{"compound": "IrPtGeSi", "space_group": "Pmn21, orthorhombic", "method": "PBEsol", "bulk modulus B [GPa]": 205}
{"compound": "CsSiH2", "space_group": "C2, monoclinic", "method": "r2SCAN", "maximum zone-centre phonon frequency ω_max of the modelled cell [cm-1]": 1936}
{"compound": "HfZrVN3", "space_group": "P3m1", "method": "PBEsol", "remark": "not the ground state; doubtful", "DOS within ~0.2 eV of EF [states/eV per atom]": 0.501, "VRH shear modulus G [GPa]": 162.8, "modulus of elasticity (Hill average) [GPa]": 409.6, "stiffness matrix element C11 [GPa]": 476.8, "stiffness matrix element C12 [GPa]": 154.0, "stiffness matrix element C13 [GPa]": 207.0}
{"compound": "BaCa2O3", "space_group": "Immm", "method": "HSE06", "E_form [eV atom⁻¹]": -2.74}
{"compound": "BeCdO2", "space_group": "I-42d, tetragonal", "system": "at 1.5 GPa", "method": "r2SCAN", "relative change in volume ΔV/V0 [%]": -1.034}
{"compound": "CdPbSTe", "space_group": "Pmm2", "method": "r2SCAN", "remark": "without LO-TO splitting", "highest phonon wavenumber at q = 0 (without LO–TO splitting) [cm-1]": 244}
{"compound": "NiAgAl2", "space_group": "R3m, rhombohedral", "method": "PBEsol", "average volume per atom [Å^3/atom]": 14.5}
{"compound": "InGa3PSb3", "space_group": "P3m1, trigonal", "system": "+1% uniaxial strain along [0001]", "method": "r²SCAN+rVV10", "calculated energy gap [eV]": 0.00}